{"formula": "ZrSe2", "sg": "Fm-3m", "xc": "r2SCAN meta-GGA", "mean carrier speed at the Fermi energy [10⁵ m/s]": 3.213, "C11 [GPa]": 179.0, "C12 [GPa]": 46.18, "C44 [GPa]": -2.62}
{"formula": "La2HgSnO6 (lanthanum mercury tin oxide)", "sg": "R-3", "xc": "SevenNet-l3i5 (machine-learned potential)", "average volume per atom [Å³/atom]": 15.7}
{"formula": "YScAlN3 (yttrium scandium aluminum nitride)", "sg": "P2/c", "case": "under 5 GPa", "xc": "GGA-PBEsol", "first-shell Al bond distance (max.) [Å]": 2.248, "relative volume change [%]": -2.379}
{"formula": "InB3N3P", "sg": "Pmm2", "xc": "GFN1-xTB (tight binding)", "remark": "doubtful: it relaxed to a cell whose proportions differ from the given one's by over 8%; without LO-TO splitting", "maximum zone-center phonon frequency (no LO-TO splitting) [cm-1]": 1365}
{"formula": "Hg3Se2Te", "sg": "P-3m1", "xc": "PET-OMat-S (machine-learned potential)", "remark": "without LO-TO splitting", "maximum zone-center phonon frequency (no LO-TO splitting) [cm-1]": 103}
{"formula": "K2TeBr3I3", "sg": "R3m", "xc": "RPBE", "calculated smallest valence-to-conduction band gap at the same k-point [eV]": 1.804}
{"formula": "Cd3In2GeO8", "sg": "Cm", "xc": "SevenNet-0+D3(BJ) (machine-learned potential)", "lowest zone-center optical phonon frequency (negative if imaginary) [cm-1]": 42.10}
{"formula": "ordered Hf0.75Zr0.25Se2", "sg": "C2/m", "xc": "vdW-DF-cx", "average volume per atom [Å³/atom]": 24.6}
{"formula": "LaBi2FeO6", "sg": "R3", "xc": "GGA-PBEsol", "remark": "doubtful", "effective mass of electrons [m_0]": 3.65}
{"formula": "ordered Mg0.5Hg0.5Se", "sg": "R3m", "case": "-0.8% biaxial strain parallel to (0001)", "xc": "HSE06@PBE", "calculated band gap E_g [eV]": 0.98}
{"formula": "ordered Sn0.1Si0.4Ge0.5", "sg": "I-4m2", "xc": "HSE06 hybrid DFT", "calculated smallest valence-to-conduction band gap at the same k-point [eV]": 0.834}
{"formula": "LaBiIn2O6 (lanthanum bismuth indium oxide)", "sg": "P-3m1", "xc": "revPBE", "calculated smallest valence-to-conduction band gap at the same k-point [eV]": 2.556}